compound  space group  system  theory  remark  result
AgCaScF6  P3  -  PET-MAD-S 1.6 (machine-learned potential)  -  ΔE_f -3.6 eV per atom
K2BaS2  I4/mmm  -  PBEsol+D3(BJ)  -  theoretical electronic band gap 1.9 eV
Mg3HgTe4  P-43m  uniaxial strain ε = +1.5% along [001]  DD-RSH-CAM  -  theoretical E_g^dir 2.292 eV
wolframite-type ScNbO4  P2/c  -  MACE-MPA-0+D3(BJ) (machine-learned potential)  -  volume per atom 12 Å³ per atom
Hg4SSeTe2  P3m1  -  hybrid DFT (HSE06)  -  volume per atom 31 Å³ per atom
Co6Zn3Si2Ge  Cmmm  ε_biax = +1% in the (001) plane  DFT (r2SCAN)  -  DOS within ~0.4 eV of E_F 0.536 states/eV per atom; E_strained − E_unstrained 1.051 meV atom⁻¹; mean in-plane normal stress in the tension-positive convention 2.077 GPa
Hf2N2Se  P63/mmc  -  LMBJ  -  effective mass of electrons 0.45 m₀
Mg2ZnNi  P4/mmm  -  HISS  -  theoretical electronic band gap 0.0 eV
Sc6Sn2SiTe3  C2/m  at 2 GPa  AM05  -  DOS within ~0.4 eV of E_F 0.341 states/eV per atom
CaSc2ZrO6  R3  sheared by +3.6% between the [11-20] and [0001] axes  DFT (PBEsol)  -  static ε_r 19
Ba3Hf3Sb5P  Cm  -  SevenNet-l3i5 (machine-learned potential)  -  bulk modulus K 47 GPa
Bi2Te3-type In2Te3  R-3m  -  HSE06+D3(BJ)  without LO-TO splitting  maximum zone-center phonon frequency (no LO-TO splitting) 161 1/cm